Computed values

HSE06 ΔSCF on r2SCAN+rVV10 geometries gives a surface Hf atom (bonded to 4 F and 4 O; 2.2 Å below the adsorbate-free surface's top heavy atom) beside intact adsorbed ZnEt2 on HfO₂(1̄11) (monoclinic, fluorinated, F coverage 18.3 nm⁻²) (adsorption density 0.76 nm⁻²) (remark: its lab check passed, but had no case like this; the surface is metastable, as it has a lower form; a bond of the surface opens; less sure, as electrons probably drifted into a level that the hole pulls down; less sure for a transition metal in a compound) a XPS chemical shift of Hf 4f7/2 from the substrate component of 1.00 eV.